According to PET-OMat-S (machine-learned potential), W2Re2S4TeSe3 (Pm) (remark: doubtful: it includes the strain energy of another functional's geometry) has a WReS2Se2–WReS2Te2 mixing energy (Pm endmembers as reference) of 3.021 meV atom⁻¹.